First-principles data

Crystal & Space group & Case & Theory & Remark & Result \\
\hline
Ba2TiSnO6 & P4/mmm & +1% isotropic strain within the (001) plane & DFT-PBE & doubtful & harmonic mean of the directional hole effective masses 1.160 mₑ \\
ordered Ge0.5Si0.5O2 & C2 & under 4 GPa & vdW-DF-cx & doubtful & harmonic mean of the directional hole effective masses 3.464 mₑ \\
Pb2SrTi3O9 & Amm2 & - & DFT-r2SCAN & - & harmonic mean of the directional hole effective masses 0.748 mₑ \\
LiSbHf2O6 & I-42m & under 2 GPa & DFT-PBE & - & harmonic mean of the directional hole effective masses 1.349 mₑ \\
InGaAlN3 & Cm & ε_[100] = +2%, uniaxial & DFT-PBE & doubtful & harmonic mean of the directional hole effective masses 0.447 mₑ \\
CdZnF4 & - & sheet & PBE+SOC & doubtful & harmonic mean of the directional hole effective masses 2.104 mₑ \\
Y2Sc2InN5 & R3m & ε_[0001] = -1.5%, uniaxial & DFT-PBEsol & - & harmonic mean of the directional hole effective masses 0.575 mₑ; energy difference ΔE with respect to the unstrained lattice 3.018 meV/atom; stress along the uniaxial loading direction (positive for tension) -4.739 GPa \\
β-Si3N4 & P6_3/m & -0.75% isotropic strain within the (10-10) plane & WC & - & harmonic mean of the directional hole effective masses 0.982 mₑ \\